When monoclinic Y$_{2}$O$_{2}$(O$_{2}$) (#12) is calculated with r²SCAN, the r2SCAN electronic dielectric constant is 3.88.
We ran r²SCAN on Zr3AuS (Cmcm) and found that its calculated energy gap is 0.0 eV.
When MgHfO3 (R3c) is calculated with Boltzmann equation in r²SCAN, the coherence fraction κ$_{C}$/(κ$_{P}$ + κ$_{C}$) at 300 K from r2SCAN BTE calculations is 2.29 %, the maximum-to-minimum directional phonon thermal conductivity ratio at 300 K from the r²SCAN functional is 1.19, the κ$_{lat}$ along the lowest-conductivity axis (T = 300 K, r²SCAN) is 11.36 W m⁻¹ K⁻¹, the mean relative phonon linewidth at 300 K (r2SCAN) is 1.3 % and the BTE-calculated mean phonon thermal conductivity κ$_{ph}$ at 300 K using the r²SCAN functional is 12.08 W m⁻¹ K⁻¹.
When monoclinic Ca$_{2}$Ru$_{3}$O$_{8}$ (#12) is calculated with r²SCAN, the magnetic moment per atom is 0.0 Bohr magnetons per atom.
We ran r²SCAN+rVV10 on orthorhombic AgTe$_{5}$ (#63) and found that its crystal density is 7.03 g/cm3, its signed distance to the hull of all other phases (positive above) is 22 meV/atom, its energy of cohesion is 2.61 eV atom⁻¹ and its total DOS at the Fermi energy is 0.53 per eV per atom.
We ran r²SCAN on hexagonal MgTlIn (#189) and found that its heat of formation is 0.0 eV atom⁻¹.
When cubic Fe$_{2}$Pd (#227) is calculated with r²SCAN, the compression modulus is 173 GPa.
When TiO (P-62m) is calculated with r²SCAN, the heat of formation is -2.8 eV atom⁻¹. Experiment gives TiO (α) a formation enthalpy of -124.1 kcal/mol.
We ran r²SCAN on an orthorhombic SrAgIn$_{4}$(112) slab (#63) and found that its specific surface energy is 0.6 J/m^2.
We ran ensemble Monte Carlo (on r²SCAN's valleys corrected by HSE06) on trigonal AlSiTe$_{3}$ (#162) (remark: with couplings borrowed from higher states) and found that its (v$_{peak}$ − v$_{d}$(2E_peak))/v$_{peak}$ for electrons is 11 %, its maximum electron drift velocity is 0.656 10⁷ cm/s, its field required for 90% of maximum electron velocity is 65 kV/cm, its Monte Carlo electron mobility along the field is 140 cm² V⁻¹ s⁻¹, its average energy per electron in an electric field of 100 kV/cm is 0.129 eV and its average electron velocity over the first 50 nm at 100 kV/cm is 0.72 10⁷ cm/s.
We ran r²SCAN+rVV10 on Lu7Pd2Te2 (Imm2) and found that its crystal density is 10.21 g/cm3, its signed distance to the hull of all other phases (positive above) is -9 meV/atom, its energy of cohesion is 5.07 eV atom⁻¹ and its total DOS at the Fermi energy is 0.75 per eV per atom.
When the (301) surface of Ag8Se (I4/mmm) is calculated with r²SCAN+rVV10, the specific surface energy is 1.0 J/m^2.
When Sn5Te6 (C2/m) is calculated with HSE, the calculated energy gap is 0.0 eV.
When a tetragonal GdPdSi$_{3}$(101) slab (#107) is calculated with r²SCAN+rVV10, the specific surface energy is 1.4 J/m^2.
When chalcopyrite BeGeAs$_{2}$ is calculated with r²SCAN, the shear modulus is 58 GPa and the elastic modulus (E) is 140 GPa.
We ran r²SCAN on orthorhombic Hf$_{2}$NbIn (#63) and found that its compression modulus is 122 GPa.
We ran r²SCAN on orthorhombic Cu$_{2}$SnSe$_{2}$S (#36) and found that its crystal density is 5.44 g/cm3, its signed distance to the hull of all other phases (positive above) is 40 meV/atom, its energy of cohesion is 3.52 eV atom⁻¹ and its total DOS at the Fermi energy is 0.01 per eV per atom.
When tetragonal Ga$_{2}$SbSe$_{4}$ (#126) is calculated with r²SCAN+rVV10, the shear modulus is 22 GPa and the elastic modulus (E) is 52 GPa.
When ScInSe2 (R-3m) is calculated with r²SCAN, the electronic dielectric constant is 10.48, the lowest optical phonon frequency at Γ is 42 cm^-1 and the wavenumber of the highest vibrational mode at the Brillouin zone center with TO–LO splitting is 291 cm^-1.
We ran Boltzmann equation in r²SCAN+U on triclinic SnV$_{6}$O$_{12}$ (#2) (temperature: 300) (remark: without scattering by spins) and found that its isotropically averaged lattice contribution to the thermal conductivity at 300 K (DFT+U, r2SCAN functional) is 4.70 W m⁻¹ K⁻¹, its lowest directional κ$_{L}$ at 300 K (r2SCAN+U, phonon BTE) is 4.05 W m⁻¹ K⁻¹ and its lattice thermal conductivity anisotropy κ$_{max}$/κ$_{min}$ at 300 K (r2SCAN+U, BTE) is 1.28.
When orthorhombic BaCaMgP$_{2}$ (#36) (temperature: 300, mass of: Ba, mass: 40.0) is calculated with Boltzmann equation in r²SCAN, with Ba's mass set to 40, the relative coherence contribution to the lattice thermal conductivity at 300 K (BTE, r2SCAN, one element's mass changed) is 4.99 %, the four-phonon contribution to the total scattering rate of heat-carrying phonons at 300 K with one element's mass modified (BTE, r2SCAN) is 5.4 %, the phonon MFP at 50% κ$_{L}$ accumulation at 300 K from the r2SCAN BTE with the atomic mass of one element modified is 28.6 nm, the r2SCAN phonon thermal conductivity in the a direction at 300 K from Boltzmann transport theory with one element's mass artificially altered is 4.60 W m⁻¹ K⁻¹, the κ$_{L}$ along b at 300 K (r2SCAN, phonon BTE, modified mass for one element) is 2.65 W m⁻¹ K⁻¹ and the r²SCAN Boltzmann transport lattice thermal conductivity κ$_{lat}$ along c at 300 K with an artificial mass for one element is 3.18 W m⁻¹ K⁻¹.
We ran r²SCAN+rVV10 on monoclinic Ca$_{3}$Al$_{2}$As$_{4}$ (#15) and found that its V/N is 24 Å³ per atom.
When Ni (Fm-3m) is calculated with r²SCAN, the heat of formation is 0.0 eV atom⁻¹.
We ran r²SCAN on hexagonal Th$_{3}$Ru$_{2}$Al$_{4}$ (#189) and found that its crystal density is 8.79 g/cm3, its signed distance to the hull of all other phases (positive above) is 95 meV/atom, its energy of cohesion is 5.50 eV atom⁻¹ and its total DOS at the Fermi energy is 0.52 per eV per atom.
We ran r²SCAN on the (110) surface of Cs2HfTe3 (Cmcm) (remark: perhaps lowered by a distortion) and found that its specific surface energy is 0.2 J/m^2.
When the (001) surface of ZrSnSe4 (Imm2) is calculated with r²SCAN+rVV10, the specific surface energy is 0.2 J/m^2.
We ran r²SCAN+rVV10 on orthorhombic BaSrMgAs$_{2}$ (#36) and found that its heat of formation is -1.3 eV atom⁻¹.
We ran r²SCAN on tetragonal HfW$_{7}$ (#123) and found that its V/N is 16 Å³ per atom.
We ran r²SCAN on a tetragonal Zr$_{4}$AlGe(112) slab (#97) and found that its E$_{vac}$ − E$_{F}$ is 3.5 eV.
We ran r²SCAN on tetragonal LaRu$_{2}$C$_{2}$ (#139) and found that its V/N is 15 Å³ per atom.
We ran r²SCANh on tetragonal Zn$_{5}$TeSe$_{4}$ (#82) and found that its electronic dielectric constant is 6.37, its lowest optical phonon frequency at Γ is 74 cm^-1 and its wavenumber of the highest vibrational mode at the Brillouin zone center with TO–LO splitting is 244 cm^-1.
We ran r²SCAN+rVV10 on tetragonal La$_{3}$Ni$_{2}$Si$_{2}$N$_{3}$ (#139) and found that its compression modulus is 148 GPa.